{"formula": "non-crystalline In–Ga–Zn oxide with [In]:[Ga]:[Zn] = 1:3:6", "case": "Ga atom (neighbours O at 1.81, 1.84 and 1.90 Å; nearest metal Ga at 2.73 Å; 1.64 Å from the defect) with the most spin in its sphere at an O vacancy (charge +1; the missing O was bonded to 2 Ga and 1 Zn; nearest metals Ga at 1.6 Å, Ga at 1.8 Å, Zn at 2.5 Å, Ga at 3.4 Å and Zn at 3.5 Å)", "xc": "HSE06 on r2SCAN geometries", "remark": "a learned potential made the glass; this form is never the stable one in HSE06", "local s spin magnetization inside the PAW sphere [electrons]": 0.054, "spin-up minus spin-down p occupancy of the atom's PAW sphere [electrons]": 0.096, "net spin of d character in the atom's projector augmented-wave sphere [electrons]": 0.015}
{"formula": "a-InGaZnO4 at a low density of 5.53 g/cm³", "case": "In atom (neighbours O at 2.07, 2.11, 2.12, 2.18 and 2.24 Å; H at 2.43 Å; nearest metal Zn at 3.05 Å; 2.43 Å from the defect) at interstitial H (charge 0; as H on metal; nearest metals Zn at 1.8 Å, In at 2.4 Å, Zn at 2.5 Å, In at 2.9 Å and Ga at 3.2 Å)", "xc": "HSE06 on r2SCAN geometries", "remark": "a learned potential made the glass; this form is never the stable one in HSE06", "local s spin magnetization inside the PAW sphere [electrons]": -0.004, "spin-up minus spin-down p occupancy of the atom's PAW sphere [electrons]": -0.003, "net spin of d character in the atom's projector augmented-wave sphere [electrons]": 0.002}
{"formula": "am-Ga2O3", "case": "O atom (neighbours Ga at 1.85 Å (which has 4 O), Ga at 1.98 Å (5 O), Ga at 2.02 Å (4 O); 2.79 Å from the defect) at an O vacancy holding one H (charge 0; as H on metal; the missing O was bonded to 3 Ga; nearest metals Ga at 1.8 Å, Ga at 2.0 Å, Ga at 2.1 Å, Ga at 3.2 Å and Ga at 3.4 Å)", "xc": "LAK on r2SCAN geometries", "remark": "a learned potential made the glass; this form is never the stable one in HSE06", "local s spin magnetization inside the PAW sphere [electrons]": 0.011, "spin-up minus spin-down p occupancy of the atom's PAW sphere [electrons]": 0.140}
{"formula": "non-crystalline In–Ga–Zn oxide with [In]:[Ga]:[Zn] = 2:1:2", "case": "In atom (neighbours O at 2.06, 2.16, 2.17, 2.26, 2.32 and 2.55 Å; nearest metal Zn at 3.23 Å; 5.55 Å from the defect) at an O vacancy (charge +1; the missing O was bonded to 1 In, 1 Ga and 1 Zn; nearest metals In at 2.1 Å, Zn at 2.2 Å, Ga at 2.5 Å, Zn at 3.4 Å and Zn at 3.5 Å)", "xc": "LAK on r2SCAN geometries", "remark": "a learned potential made the glass; it may ionize in a larger cell; this form is never the stable one in HSE06", "local s spin magnetization inside the PAW sphere [electrons]": 0.003, "spin-up minus spin-down p occupancy of the atom's PAW sphere [electrons]": 0.001, "net spin of d character in the atom's projector augmented-wave sphere [electrons]": 0.001}
{"formula": "a-In-Zn-O (cation ratio In:Zn = 1:1)", "case": "O atom (neighbours In at 2.10 Å (which has 6 O), In at 2.12 Å (4 O), In at 2.18 Å (6 O); 3.3 Å from the defect) at an O vacancy (charge +1; the missing O was bonded to 2 In and 2 Zn; nearest metals Zn at 1.9 Å, In at 2.0 Å, In at 2.1 Å, Zn at 2.3 Å and Zn at 3.1 Å)", "xc": "HSE06 on r2SCAN geometries", "remark": "a learned potential made the glass; it may ionize in a larger cell; this form is never the stable one in HSE06", "local s spin magnetization inside the PAW sphere [electrons]": 0.004, "spin-up minus spin-down p occupancy of the atom's PAW sphere [electrons]": 0.051}
{"formula": "non-crystalline In–Ga–Zn oxide with [In]:[Ga]:[Zn] = 1:2:1", "case": "In atom (neighbours O at 2.07, 2.11, 2.21, 2.23 and 2.28 Å; nearest metal Ga at 2.98 Å; 3.61 Å from the defect) at an O vacancy holding one H (charge 0; as H on metal; the missing O was bonded to 1 In and 2 Ga; nearest metals Ga at 1.9 Å, In at 2.6 Å, Ga at 2.7 Å, In at 3.0 Å and In at 3.6 Å)", "xc": "LAK on r2SCAN geometries", "remark": "a learned potential made the glass; this form is never the stable one in HSE06", "local s spin magnetization inside the PAW sphere [electrons]": 0.001, "spin-up minus spin-down p occupancy of the atom's PAW sphere [electrons]": -0.001, "net spin of d character in the atom's projector augmented-wave sphere [electrons]": 0.001}
{"formula": "a-Ga-Zn-O (cation ratio Ga:Zn = 1:1)", "case": "O atom (neighbours Ga at 1.82 Å (which has 3 O), Ga at 1.85 Å (4 O), Zn at 2.10 Å (4 O); 1.46 Å from the defect) at an O vacancy (charge +1; the missing O was bonded to 3 Ga; nearest metals Ga at 1.8 Å, Ga at 2.0 Å, Ga at 2.1 Å, Zn at 3.3 Å and Zn at 3.6 Å)", "xc": "LAK on r2SCAN geometries", "remark": "a learned potential made the glass; this form is never the stable one in HSE06", "local s spin magnetization inside the PAW sphere [electrons]": 0.007, "spin-up minus spin-down p occupancy of the atom's PAW sphere [electrons]": 0.094}